Pd2Sn3 (P6_3/mmc, hexagonal), (0001)-oriented surface, 13.0 Å film by HSE06 → computed bandgap 0.00 eV
MgGa5 (C2/m, monoclinic), (110)-oriented surface, 7.3 Å film by BEEF-vdW → computed bandgap 0.00 eV
MoNiCu (P-6m2, hexagonal) by HISS → computed bandgap 0.00 eV
Tl4NiPtBr8 (I4/mmm) by PBEsol → computed bandgap 0.49 eV
LaTa2Fe3 (P4/mmm), (110) surface, 6.4 Å film by AM05 → computed bandgap 0.00 eV
Ta4WMo5 (P4/mmm, tetragonal) by HSE06 → computed bandgap 0.00 eV
VCr4Al, (101) surface slab, about 8 Å thick, with Mn for the outermost Cr by PBEsol (remark: doubtful) → computed bandgap 0.00 eV
Ta3WMn2 (P4/mmm, tetragonal), (101)-oriented surface, 11.7 Å film by HSE06 → computed bandgap 0.00 eV